La4Zr3O12 (space group R-3), +1% equibiaxial strain in (0001) / GGA-PBEsol / mean atomic volume: 13.6 Å3/atom